First-principles data

Task: estimate the r2SCAN+rVV10 result for the reaction InMe3 → InMe2* + Me* (dissociative adsorption) on bare Ta(110) (1.23 nm² cell).
Answer: TS bond length of the In–C bond that is cleaved 2.64 angstrom and lower bound on the magnitude of the imaginary frequency at the transition state 182 1/cm